[SCAN] Sr2ScAuO6 [Fm-3m], at a pressure of 9 GPa (remark: doubtful): harmonic average of the effective mass of holes over crystal directions = 2.145 m0
[r²SCAN] hemusite (Cu6SnMoS8), +1.8% [110]/[001] shear strain: harmonic average of the effective mass of holes over crystal directions = 0.523 m0, E_strain = 0.670 meV/atom, shearing stress (τ) = 0.595 GPa
[TASK] C12H12S4 [P21/c], at a pressure of 4 GPa: harmonic average of the effective mass of holes over crystal directions = 0.663 m0
[HSE06+D3(BJ)] C3H6N8 [P-1], at a pressure of 0.5 GPa (remark: doubtful): harmonic average of the effective mass of holes over crystal directions = 2.545 m0
[MVS] CuCdAlTe3 [Cm] (remark: doubtful): harmonic average of the effective mass of holes over crystal directions = 0.403 m0
[SCAN] AgYS2 [R3m]: harmonic average of the effective mass of holes over crystal directions = 0.604 m0, median of the energy distribution of optical transitions = 5.801 eV
[r2SCAN+rVV10] mercury(II) iodide (HgI2) [Cmc21] (remark: doubtful): harmonic average of the effective mass of holes over crystal directions = 0.888 m0 [lab value: HgI2 (phase not stated): hole mass 1.025 m_e (in the basal plane, polaron mass, at 5 K or lower, cyclotron resonance)]
[PBEsol] magnesium cyanamide (MgCN2) [R-3m]: harmonic average of the effective mass of holes over crystal directions = 1.176 m0
[GFN1-xTB (tight binding)] 21R-silicon carbide, at a pressure of 4 GPa: harmonic average of the effective mass of holes over crystal directions = 0.893 m0 [lab value: SiC (alpha, wurtzite, P63mc) at ambient pressure: hole mass 1 m_e (300 K)]
[PBEsol] In2O3 [C2/m], on the lattice of Sc2O3: harmonic average of the effective mass of holes over crystal directions = 1.123 m0
[r²SCAN] Al8P5As3 [Amm2]: harmonic average of the effective mass of holes over crystal directions = 0.331 m0, Voigt–Reuss–Hill shear modulus = 49.07 GPa, Young's modulus (Voigt–Reuss–Hill average) = 123.4 GPa, ν_H = 0.258, empirically predicted hardness H_V = 7.410 GPa
[PBEsol] Cd2ZnSSe2 [Cmc21], ε_[100] = +1.2%, uniaxial: harmonic average of the effective mass of holes over crystal directions = 0.236 m0, E_strain = 0.534 meV/atom, σ_uniaxial (tensile > 0) = 0.653 GPa
[GLLB-SC] AgBr [P63mc], at 3 GPa: harmonic average of the effective mass of holes over crystal directions = 0.568 m0 [lab value: AgBr (Fm-3m) at ambient pressure: hole mass 0.79 m_e (single crystal, polaron mass; one of two values from band anisotropy, cyclotron resonance)]
[HISS] C34H44 [P-1] (remark: doubtful): harmonic average of the effective mass of holes over crystal directions = 7.180 m0
[rVV10] C3H9ClPb [P21/m] (remark: doubtful): harmonic average of the effective mass of holes over crystal directions = 2.353 m0
[LDA] K5AgO2Se [P4/mmm], under uniaxial strain of +2% in the [001] direction, other dimensions fixed (remark: doubtful): harmonic average of the effective mass of holes over crystal directions = 2.208 m0
[LDA] SrZrTeO6 [P312], at 3 GPa: harmonic average of the effective mass of holes over crystal directions = 5.205 m0
[LDA] CsKPdSi2 [P-6m2] (remark: doubtful): harmonic average of the effective mass of holes over crystal directions = 0.693 m0
[MVS] C14H24Si2 [C2/m] (remark: doubtful): harmonic average of the effective mass of holes over crystal directions = 3.078 m0
[r2SCAN+D3(BJ)] Mo2VReS8 [Imm2], -1.2% (010) biaxial strain: harmonic average of the effective mass of holes over crystal directions = 0.913 m0, E_strain = 4.787 meV/atom, mean in-plane stress σ_∥ (positive = tensile) = -3.608 GPa
[vdW-DF] KYHfTiO6 [F-43m], at a pressure of 4 GPa: harmonic average of the effective mass of holes over crystal directions = 1.216 m0
[PBEsol] Y3InS6 [Cmc21], in the Bi3InS6 lattice (remark: doubtful): harmonic average of the effective mass of holes over crystal directions = 0.709 m0
[HSE06] MgAsP [Pna21] (remark: doubtful): harmonic average of the effective mass of holes over crystal directions = 0.861 m0
[TASK] magnesium hexafluorotitanate (MgTiF6) [Fm-3m] (remark: doubtful): harmonic average of the effective mass of holes over crystal directions = 3.230 m0
[TASK] Sb2TeO6 [Cmce]: harmonic average of the effective mass of holes over crystal directions = 1.700 m0, median of the energy distribution of optical transitions = 7.932 eV
[r2SCAN+rVV10] C6H4N2Se [P21/c], at a pressure of 1.5 GPa (remark: doubtful): harmonic average of the effective mass of holes over crystal directions = 5.071 m0
[r2SCAN+D3(BJ)] C12H10Cl2ZnN2O4 [P-1], ε_[100] = +3%, uniaxial (remark: doubtful): harmonic average of the effective mass of holes over crystal directions = 1.895 m0
[AM05] Li5BiO5 [C2/m]: harmonic average of the effective mass of holes over crystal directions = 1.282 m0
[GFN1-xTB (tight binding)] karrooite (magnesium dititanate), +5.4% [010]/[100] shear strain: harmonic average of the effective mass of holes over crystal directions = 0.762 m0, E_strain = 5.826 meV/atom, shearing stress (τ) = 3.480 GPa
[r²SCAN] Ba3Bi2 [R-3c]: harmonic average of the effective mass of holes over crystal directions = 1.007 m0
[r²SCAN] AlGaN2 [P3m1]: harmonic average of the effective mass of holes over crystal directions = 0.694 m0, Voigt–Reuss–Hill shear modulus = 121.5 GPa, Young's modulus (Voigt–Reuss–Hill average) = 304.3 GPa, elastic constant C11 = 383.0 GPa, elastic constant C12 = 137.0 GPa
[PBEsol] CsGaTe2 [Ama2]: harmonic average of the effective mass of holes over crystal directions = 0.571 m0